Calculated properties

Formula; Space group; System; Functional; Surface formation energy [J/m²]
W2Ni3Si; P63/mmc; (11-21) surface; r²SCAN; 3.16
hexagonal Zr₅Si₃N; P6₃/mcm; (101̄1) surface plane; r²SCAN; 2.02